Calculated properties

low-density a-SiO2, reaction Si-O + H2O → Si-OH + H-O of one molecule with one Si-O bond, for one representative 1.63 Å Si–O bond, attacked Si coordinated by 4 O, leaving O by 2 Si, Si–O–Si angle 127° by r²SCAN+rVV10 (remark: this method missed its lab check on reaction energies; the glass is a bond-switching model; other bonds change too) -> Δ_rE relative to the infinitely separated molecule and glass, negative if exoergic 0.33 eV